DFT results

With RPBE, we obtain for argutite (GeO2) an electron effective mass m* of 0.16 m0.